Task: estimate the HSE06 result for Nb incorporated on the Ga sublattice in GaAlSb2 in P-4m2 (an ordered alloy, with the pure elements as reservoirs) (remark: a hybrid suits this metal reservoir poorly; not checked against measurements).
Answer: formation energy ΔEf with the Fermi level at the center of the bandgap 2.12 eV, lowest-formation-energy charge state at midgap 0.00 e and E_form at the VBM (q = 0) 2.12 eV

Q: What does r2SCAN give for Pt at the Ru(0001)/TiN(111) coincidence interface with Ti-terminated TiN (substituting on the most compressed Ru site, one solute atom per 1.01 nm², matched at 16:13 surface cells, rotated by 13.9°, TiN strained by 0.3% and 0.3%) (remark: not checked against measurements; an idealized interface, with no sites tried inside the TiN)?
A: The energy change on moving the solute from a substitutional site in bulk Ru to the segregation site is -0.02 eV.

Q: What does rev-vdW-DF2//r2SCAN+rVV10 give for the ligand transfer F* + Ga(CH3)3 → CH3* + GaF(CH3)2, which hands CH3 to a top Li atom (originally bonded to 5 F) on LiF(100) (1.18 nm² cell) (remark: r2SCAN+rVV10 missed its lab check on barriers; a higher saddle may lie on the way; no saddle was found; the ligand ends on another atom)?
A: The overall activation barrier including product desorption (maximum energy increase from any state to a subsequent one) is 2.77 eV.

Task: estimate the r2SCAN on r2SCAN+rVV10 geometries result for a vacuum-separated Hf0.5Zr0.5O2 (-111) slab containing 6 cation layers and constructed from the monoclinic structure (space group P21/c) (Hf and Zr in alternate planes, with 2 H2O taken up on each face, doped with 1 La for Hf and 1 interstitial H per 44 Å² cell, dopants in the outermost cation layer at the face with the higher vacuum level before doping) (remark: the same calculation in r2SCAN+rVV10 missed its lab check).
Answer: energy of segregation from the slab's innermost layers (negative when energetically favourable) -1.522 eV per La

Q: What does HSE06 give for a defect pair of Y incorporated on the La sublattice and Al incorporated on the La sublattice in A-type La2O3 (charge -1, spin 1/2, about Cs symmetry, nucleus: La with 7 O at 2.41 to 2.94 Å, 3.64 Å from the atom with the most spin, mean of 2 alike) (remark: the isotropic part lacks core polarization)?
A: The eigenvalue of the ¹³⁹La hyperfine interaction tensor with the smallest absolute value is 7.32 MHz, the lanthanum-139 principal hyperfine constant A2 (second largest in magnitude) is 7.65 MHz and the largest-magnitude principal value of the ¹³⁹La hyperfine tensor is 31.7 MHz.

Task: estimate the r2SCAN result for Zn substituting for Al at the Σ5 (310)[001] symmetric tilt grain boundary in θ-CuAl2 (substituting for Al 1.5 Å from the boundary plane, one solute atom per 0.91 nm²) (remark: not checked against measurements).
Answer: energy change on moving the solute from a substitutional site in bulk CuAl2 to the segregation site -0.07 eV

Q: What does rev-vdW-DF2 give for SiHCl2 adsorbed on Si-terminated CoSi2(111) precovered with 2.7 Me-amd per nm² (1.49 nm² cell, Me-amd: N,N'-dimethylacetamidinate) (remark: the layer has a lower arrangement that the search missed)?
A: The adsorbate net charge from Bader charge analysis is -0.56 e, the Δφ on adsorption is 0.62 eV and the maximum harmonic vibrational wavenumber of the adsorbate is 2143 cm-1.

Task: estimate the r2SCAN-D4//ωB97X-D3(BJ) result for the protolytic elimination of HBr from Ta(NH2)2Br3 + NH3 to form Ta(NH2)3Br2 in the gas phase (remark: the same calculation in ωB97M-V missed its lab check on activation energies; the saddle lies below the separated products).
Answer: activation enthalpy at 298 K relative to the separated reactants on the singlet surface 15.6 kJ mol⁻¹

Q: What does optB86b-vdW on r2SCAN geometries give for Hf incorporated on the Sc sublattice in ScAl in Pm-3m (rich limits set by the pure elements or spontaneous vacancies, ignoring other compounds) (remark: not checked against measurements)?
A: The solution energy of Hf under Sc-rich conditions, relative to bulk Hf is 0.53 eV and the solution energy of Hf under Al-rich conditions, relative to bulk Hf is -0.42 eV.

Q: What does r2SCAN with a full core hole give for an O atom (neighbours In at 2.12 Å (which has 6 O), In at 2.13 Å (6 O), In at 2.21 Å (6 O), In at 2.26 Å (6 O)) in amorphous In-Ga-Zn-O (In:Ga:Zn = 2:1:3) (defect-free, quenched sample 7, 1 eV broadening, energy scale calibrated to ZnO's measured peak) (remark: not checked against measurements; a learned potential made the glass)?
A: The O K-edge XANES peak height (absolute cross section, peak 1 of 3) is 1.22 Mb, the O K-edge XAS peak cross-section (peak 2 of 3) is 0.84 Mb and the oxygen K-edge X-ray absorption cross section at peak 3 of 3 is 0.71 Mb.

Task: estimate the DD-r2SCAN result for Si on Hf's site in HfSiO4 in I41/amd (net spin 0 μB at charge 0 and 1 μB at charge -1) (remark: such barriers missed their lab check, and real ones can be far lower).
Answer: Marcus barrier for conduction-band electron capture by the 0 charge state 0.02 eV

Q: What does HSE06 on r2SCAN geometries give for interstitial Zr at the full screw dislocation core in Si in Fd-3m (Burgers vector 1/2⟨110⟩, line along ⟨110⟩, core structure: glide set, reconstructed with a double period, one defect per 15.4 Å of line) (remark: the same calculation in r2SCAN missed its lab check)?
A: The dislocation binding energy with the Fermi level at the middle of the band gap, positive if attractive, defect charge +1 in the bulk and 0 at the dislocation core is 1.62 eV, the defect–dislocation interaction energy at defect charge q = +1, with attraction counted as positive is 1.47 eV and the defect–dislocation interaction energy at defect charge q = 0, with attraction counted as positive is 1.99 eV.

Q: What does HSE06 on r2SCAN geometries give for the O atom (of those within 4 Å) whose 1s level changes most at an O vacancy holding one H (charge -1; with two electrons trapped on metals) in amorphous In-Ga-Zn-O (In:Ga:Zn = 1:2:1) (remark: such values missed their lab check; a learned potential made the glass; some sites may ionize in a larger cell; some sites aren't minima in HSE06; some sites include a lasting rearrangement of the glass; most sites are probably less stable than at charge +1)?
A: The mean abs(C_Q) of ¹⁷O over 4 sites coordinated by 1 In, 1 Ga and 1 Zn is 3.99 MHz.

Q: What does HSE06 give for Au incorporated on the Zr sublattice in monoclinic ZrO2 in P2_1/c (net spin 1 μB at charge -2 and 0 μB at charge -3, in a metastable form at charge -3) (remark: the host also self-traps holes; such barriers missed their lab check, and real ones can be far lower)?
A: The hole capture barrier from Marcus theory (initial charge state -3) is 0.91 eV.

Q: What does one-shot HSE06 on r2SCAN+rVV10 orbitals and geometries give for a free-standing (011) slab of polar orthorhombic (Pca21) HfO2 with 8 cation layers (polar axis c, with 1 × (F⁻ added on the positive face and H⁺ added on the negative face) per 37 Å² cell) (remark: not checked against measurements; the bare film is only metastable; sensitive to the arrangement of H)?
A: The shift in bulk-based ionization potential from the bare-slab value (averaged over both surfaces) is 1.10 eV.

Task: estimate the LAK on r2SCAN geometries result for an O atom (bonded to 1 In and 2 Ga; 2.48 Å from the defect) at an O vacancy holding one H (charge +1; as H on metal; the missing O was bonded to 1 In and 3 Ga; nearest metals Ga at 1.9 Å, Ga at 1.9 Å, Ga at 2.2 Å, In at 2.3 Å and Ga at 3.4 Å) in amorphous indium-gallium oxide (1:2 In:Ga) (remark: such values missed their lab check; a learned potential made the glass).
Answer: ¹⁷O C_Q 5.23 MHz

Task: estimate the PBE0-D3(BJ)/SMD//B3LYP-D4 with no outer waters result for the aqueous conversion of [MoO(C3H2O4)(H2O)3] (distorted octahedral, singlet, ligand bound by 2 carboxyl O) to [MoO(C3H2O4)(H2O)2] (square pyramidal, singlet, ligand bound by 2 carboxyl O) (balanced by liquid water; ligand, in any protonation state: malonate) (remark: not checked against measurements).
Answer: change in standard Gibbs free energy at 25 °C 0.4 kJ mol⁻¹

Q: What does RPBE//rev-vdW-DF2 give for CCHCHC adsorbed on Rh(211) precovered with 5.6 O per nm² (1.07 nm² cell) (remark: the same calculation in rev-vdW-DF2 missed its lab check on clean surfaces; the layer rearranges into a higher form than its reference, and a lower one may exist; the search may have missed a lower arrangement of the layer)?
A: The formation energy w.r.t. CH4(g) + H2(g) is 6.03 eV and the change in E_ads with respect to the pristine surface (positive = less strongly bound) is 0.74 eV.

Q: What does PBEsol on HSE06 geometries give for Al on Ti's site next to interstitial H in rutile TiO2 in P42/mnm (charge -1, spin 1/2, about C1 symmetry, nucleus: Ti with 6 O at 1.97 to 2.04 Å, with the most spin) (remark: hardly checked against measurements for such a metal; much of the isotropic part may be the PAW potential's error; the orbital term is left out, and may be large)?
A: The isotropic HFCC of titanium-47 is 11.2 MHz.

Q: What does LDA give for Ba+Ta co-substituted HfO2 with the tetragonal P42/nmc structure (cation-site fractions: 3.12% Ba, 6.25% Ta) (stress-free, one quasi-random Hf29Ta2BaO64 cell) (remark: the same calculation in r2SCAN+rVV10 missed its lab check; the tetragonal cell is distorted, and is tetragonal only on average)?
A: The mean strain-clamped static permittivity, electronic plus ionic is 31.1, the smallest principal value of εr^S (static) is 23.5, the intermediate principal low-frequency dielectric constant at constant strain, ionic plus electronic is 34.1 and the largest eigenvalue of the static dielectric tensor at fixed strain is 35.7.

Task: estimate the one-shot HSE06 on r2SCAN+rVV10 orbitals and geometries result for a vacuum-separated ZrO2 (001) slab containing 6 cation layers and constructed from the monoclinic structure (space group P21/c) (2×1 cell, bare, doped with 2 La for Zr and 1 O vacancy per 54 Å² cell, dopants in the middle layers) (remark: not checked against measurements; the doped film is only metastable; the k-mesh can miss a band edge).
Answer: ionisation energy on the higher-vacuum-level side 8.90 eV, ionization potential (IP) at the face with the lower vacuum level 8.53 eV, higher-vacuum-level-side electron affinity 3.73 eV, E_vac − E_CBM on the side where the vacuum level is lower 3.36 eV and theoretical bandgap energy (counting any surface states) 5.17 eV

Task: estimate the r2SCAN+rVV10//rev-vdW-DF2 result for OsF6 in the solid state (molecular crystal, space group Pnma, 4 formula units per primitive cell) (remark: the same calculation in rev-vdW-DF2 missed its lab check on differences between like compounds; melting and decomposition are ignored; the crystal's vibrations may need more k-points; the crystal's electronic state is unsure; a free molecule's electronic state is unsure).
Answer: base-10 logarithm of the vapor pressure in Pa at -125 °C -4.6, base-10 logarithm of the vapor pressure in Pa at -75 °C 0.1, base-10 logarithm of the vapor pressure in Pa at -25 °C 2.8, base-10 logarithm of the vapor pressure in Pa at 25 °C 4.6 and sublimation temperature at 1 Torr vapor pressure 233 K

Task: estimate the G0W0@ωB97X-D3(BJ)//ωB97X-D3(BJ) result for gaseous SeO2Br2 (name: dibromodioxoselenium) (remark: not checked against measurements).
Answer: vertical ionization energy from occupied level 11 (counted from the HOMO, degenerate levels as one) 21.1 eV, vertical ionization energy from occupied level 12 (counted from the HOMO, degenerate levels as one) 25.6 eV, vertical ionization energy from occupied level 13 (counted from the HOMO, degenerate levels as one) 26.3 eV, vertical ionization energy from occupied level 14 (counted from the HOMO, degenerate levels as one) 30.6 eV and vertical ionization energy from occupied level 15 (counted from the HOMO, degenerate levels as one) 33.2 eV

Task: estimate the RPBE//rev-vdW-DF2 result for CH3CH2OH(ads) → CH2CH2OH(ads) + H(ads) on Ir(111) at a Cl precoverage of 7.8 nm⁻² (1.03 nm² cell) (remark: the barrier may be too high, as the path starts above the reactants' lowest state; the search may have missed a lower arrangement of the layer).
Answer: transition-state energy referenced to the vapour-phase reactant 2.31 eV and ΔETS relative to the clean surface (gas-phase reference for both) 1.38 eV